Computed values

Ga4SnSb2S (space group I-42m), (110) surface by r2SCAN+rVV10 => surface energy σ 0.65 J/m^2
La2PdCu3(111) slab (space group Fmmm, no. 69) by r²SCAN => surface energy σ 0.96 J/m^2
W3Mn3B4(122) slab (space group Amm2, no. 38) by r²SCAN => surface energy σ 3.01 J/m^2
Ag2MgGeTe4(001) slab (space group I-42m, no. 121) by r2SCAN+rVV10 => surface energy σ 0.34 J/m^2